Simulation summary

r2SCAN predicts that the Clᵢ defect in sinoite (disilicon dinitride oxide) has a Bader charge on Cl for defect charge state q = +1 of 0.04 e, a Bader charge on Cl for defect charge state q = 0 of -0.28 e and a Bader charge on Cl for defect charge state q = -1 of -0.79 e.